formula	symmetry	method	lowest optical phonon at the zone centre (negative if imaginary) [cm⁻¹]
Y4Bi3Sb	Cmmm	r2SCAN meta-GGA	54.28